{"compound": "ScCu2Al", "space_group": "Fm-3m", "system": "on the lattice of ScCu2Ga", "method": "GGA-PBEsol", "elastic constant C44 [GPa]": 77.41, "Poisson's ratio (Hill average)": 0.306, "longitudinal speed of sound in a polycrystal [km/s]": 5.886, "transverse speed of sound in a polycrystal [km/s]": 3.113, "elastic Debye temperature [K]": 427.8}